First-principles data

Crystal	Symmetry	System	Method	Remark	Result
BRu	Immm	-	r2SCAN+SOC	-	energy of formation -0.4 eV per atom
CaCuP2 (100)	Cmcm	slab thickness = 10.2 Å	DFT (LDA)	-	density of states within about 0.2 eV of the Fermi level 0.346 states/eV per atom
C6Mn23	Fm-3m	Si-on-C substitution (Si(C)), 1 out of 6	DFT-PBEsol	doubtful	density of states within about 0.4 eV of the Fermi level 1.142 states/eV per atom; spin polarisation near the Fermi level 4.28 %; net spin moment of the cell 8.122 μB; largest spin moment on one atom 1.755 μB
AuInTe2	-	neutral Au vacancy (V(Au)) in a sheet, simulation box of 32 atoms	DFT-r2SCAN	-	ionization potential 5.4 eV
IrW (110)	P4/mmm	slab thickness = 5.8 Å	DFT-HSE06	-	theoretical band gap 0.0 eV
ordered Mg0.5Cd0.5S (010)	Pmmn	slab thickness = 10.6 Å	SCAN+rVV10	-	ionization potential 5.6 eV
Ag2S6Sc2Sn (010)	C2/m	slab thickness = 5.6 Å	DFT-HSE06	doubtful: it includes the strain energy of another functional's geometry	surface energy 0.9 J/m²
AlNi	P-3m1	neutral O interstitial defect (O(i)), simulation box of 54 atoms	DFT-r2SCAN	-	largest shift of a host atom 0.189 Å
GaRhY (010)	Pnma	slab thickness = 4.3 Å	DFT-PBEsol	-	surface energy 1.5 J/m²
BiLa4Sb3Y4	I4mm	-	SevenNet-l3i5 (machine-learned potential)	-	volume 31 Å³ per atom
Ti5Ni5Ge6	Pm	neutral Ti-on-Ni antisite (site 4 of 4), 32-atom cell, from the pure elements	r2SCAN+rVV10	doubtful: it includes the strain energy of another functional's geometry	defect formation energy -0.7 eV
AuCsSe2Te	C2/c	-	PBEsol+D3	-	hole mass (harmonic mean over directions) 1.512 m_e
Li3As	P63/mmc	(0001) surface, 7.8 Å film	PBEsol+D3(BJ)	-	surface energy 0.9 J/m²
InPt5	-	(010) slab, around 12 angstroms thick, outermost platinum swapped out for silver	DFT-HSE06	-	theoretical band gap 0.0 eV
Ba3O9Ru2Zr	P63/mmc	Mo-on-Ru substitution (Mo(Ru)), 1 out of 4	DFT-PBEsol	-	density of states within about 0.4 eV of the Fermi level 0.370 states/eV per atom; spin polarisation near the Fermi level -9.27 %; net spin moment of the cell 0.556 μB; largest spin moment on one atom 0.392 μB
Bi2OSr4 (100)	I4mm	slab thickness = 12.4 Å	MACE-MPA-0 (machine-learned potential)	doubtful	surface energy 0.6 J/m²
Pb2SnSe3	Cmmm	(100) surface, 9.1 Å film	DFT-r2SCAN	-	mean distance to the nearest neighbour 2.965 Å; distance between the film's outermost nuclei 6.054 Å; shortest distance between two atoms 2.894 Å
ordered Ba0.5Sr0.5Ca2P2	C2/m	-	PBEsol+D3(BJ)	doubtful: it includes the strain energy of another functional's geometry	energy of formation -1.1 eV per atom
SrV2O6	C2/c	(001) surface, 11.2 Å film	PBEsol+U	-	theoretical smallest direct gap 2.898 eV
ordered Cd0.75Hg0.25S0.5Te0.5 (11-20)	P3m1	slab thickness = 4.4 Å	DFT-PBEsol	-	electron affinity 3.5 eV
A15 IrV3	Pm-3n	Pt-on-vanadium substitution (Pt(V)), 1 out of 24	r2SCAN+SOC	-	density of states within about 0.4 eV of the Fermi level 0.778 states/eV per atom
MgN2Zr (110)	I41/amd	slab thickness = 4.7 Å	DFT-HSE06	-	theoretical band gap 0.9 eV
InRu3Ta2	P4/mmm	neutral In vacancy (V(In)), 24-atom supercell, elemental reference states	DFT-PBEsol	-	defect formation energy 1.5 eV
Ca6S5	C2/m	(010) surface, 6.0 Å film	PET-MAD-S 1.6+D3(BJ) (machine-learned potential)	-	surface energy 1.3 J/m²